Simulation summary

Within LAK, Va_Ru^{0} in AlRuCrHf (F-43m) (32-atom supercell) is found to have a net spin magnetisation per cell of 26 Bohr magnetons and a largest atomic spin magnetic moment of 3.486 Bohr magnetons.